Simulation summary

According to LAK on r2SCAN geometries, a Ga atom (bonded to 4 O; 2.75 Å from the defect) at an O vacancy (charge +2; the missing O was bonded to 2 In, 1 Ga and 1 Zn; nearest metals Zn at 2.5 Å, In at 2.5 Å, Ga at 2.7 Å, In at 2.8 Å and Zn at 3.1 Å) in non-crystalline InGaZnO₄ (remark: such values missed their lab check; a learned potential made the glass) has a ⁷¹Ga QCC (C_Q) of -15.1 MHz.